At the HSE06 hybrid DFT level, a neutral Ge vacancy (site 1 of 2) in Al2Ge2O7 (P21/m) (44-atom cell) (remark: doubtful) shows a calculated largest energy gap near the Fermi level of 3.158 eV.

At the HSE06 hybrid DFT level, P substituting for S (next to 3 La and 3 Y) in La5Y3S8 (R-3m) (12.5% P) shows a calculated largest energy gap near the Fermi level of 0.845 eV and a calculated gap between the highest occupied and lowest unoccupied levels of 0.000 eV.

According to PBE0, an Ir dopant on a Mg site in B4 magnesium selenide (6.25% Ir-doped) has a calculated largest energy gap near the Fermi level of 2.870 eV, a calculated gap between the highest occupied and lowest unoccupied levels of 2.870 eV, a M_tot per cell of 3 Bohr magnetons and a maximum local spin moment of 1.934 Bohr magnetons. As measured, undoped MgSe (zincblende, F-43m) has a band gap of 4.0 eV.

According to HSE06+SOC, Ag substituting for Mg in MgCdTe2 (Pmc21) (1 in 8) (remark: doubtful: the k-mesh, or the interpolation on it, may be too coarse) has a calculated largest energy gap near the Fermi level of 1.645 eV.

According to DFT (PBEsol), Zr substituting for La (site 2 of 4) in LaP2 (Cc) (1 in 8) has a calculated largest energy gap near the Fermi level of 0.350 eV and a calculated gap between the highest occupied and lowest unoccupied levels of 0.000 eV.

According to HSE06 hybrid DFT, a Cu dopant on a Zn site (site 1 of 2) in CaZn2TeO6 (R3) (1 out of 8) has a calculated largest energy gap near the Fermi level of 3.432 eV, a calculated gap between the highest occupied and lowest unoccupied levels of 3.432 eV, a M_tot per cell of 1 Bohr magnetons and a maximum local spin moment of 0.766 Bohr magnetons.

According to HSE06 hybrid DFT, scheelite strontium tungstate has a calculated largest energy gap near the Fermi level of 6.176 eV and a calculated gap between the highest occupied and lowest unoccupied levels of 6.176 eV.

At the HSE06 hybrid DFT level, MgCd3Hg2Te6 (P1) shows a calculated largest energy gap near the Fermi level of 0.964 eV and a calculated gap between the highest occupied and lowest unoccupied levels of 0.964 eV.